Calculated properties

In3SiF7 (Cm) by r²SCAN+rVV10 -> mean electron mass 0.85 m_e
MgAg3Al3 (R-3, No. 148) by DFT (r2SCAN) -> interband ε2 (3 eV) 18, interband ε2 (5 eV) 3.3
Rh2IrTe6 (C2/m) by DFT (r2SCAN) -> plasma frequency 2.04 eV, rms Fermi velocity 4.91 ×10⁵ m/s, resistivity times mean free path 61.7 ×10⁻¹⁶ Ω m², lowest plasma frequency 1.08 eV, highest plasma frequency 2.38 eV, resistivity times mean free path along best axis 43.4 ×10⁻¹⁶ Ω m²
Ca4Pd3Ge (Pmm2, No. 25) by DFT (r2SCAN) -> mean Bader charge (Ca) 1.35 e, mean Bader charge (Pd) -1.42 e, mean Bader charge (Ge) -1.16 e
silver antimony disulfide (P2/c, No. 13) by DFT (r2SCAN) -> mean Bader basin volume (Ag) 19.8 Å³, mean Bader basin volume (Sb) 21.7 Å³, mean Bader basin volume (S) 24.0 Å³
C7H5CuN5O3 (P-1, No. 2) by r²SCAN+rVV10 -> electron density of states mass 24 m_e, effective density of conduction states at 300 K 3e+21 per cm³, distance to the next conduction band of its spin 1.03 eV, hole mass 9.1 m_e, hole density of states mass 6.3 m_e, effective density of valence states at 300 K 3.9e+20 per cm³
SrPt6Ga4 (P-6m2) by DFT (r2SCAN) -> elastic constant (C11) 238 GPa, elastic constant (C12) 135 GPa, elastic constant (C13) 131 GPa, elastic constant (C33) 220 GPa, elastic constant (C44) 55.4 GPa
V2Mo2Al (C2/m, No. 12) by DFT (r2SCAN) -> elastic constant (C44) 74.5 GPa, elastic constant (C55) 86.3 GPa, elastic constant (C66) 65.2 GPa, elastic constant (C15) 7.2 GPa, elastic constant (C25) -2.3 GPa, elastic constant (C35) -18.5 GPa
V8WMo4 (Cm, No. 8) by DFT (r2SCAN) -> resistivity times mean free path along worst axis 21.8 ×10⁻¹⁶ Ω m²
U3Co4Ge7 (I4/mmm) by DFT (r2SCAN) -> electrons per atom (filled shells, U 6d) 3.0, band centre from the Fermi level (filled shells, U 6d) -3.49 eV, electrons per atom (filled shells, U 5f) 2.9, band centre from the Fermi level (filled shells, U 5f) -0.77 eV, electrons per atom (filled shells, Co 3d) 7.9, band centre from the Fermi level (filled shells, Co 3d) -1.92 eV
AgZn6Ga8 (R-3, No. 148) by DFT (r2SCAN) -> energy of formation 0.09 eV/atom
InF3 (Cmcm) by r²SCAN shifted to the HSE06 gap -> onset of direct absorption at 1 per μm 6.90 eV, calculated onset above band gap 0.43 eV, onset of direct absorption at 10 per μm 7.30 eV, direct absorption at 589 nm 0.00 per μm, efficiency of an ideal solar cell 0.5 μm thick by direct absorption 0.0 %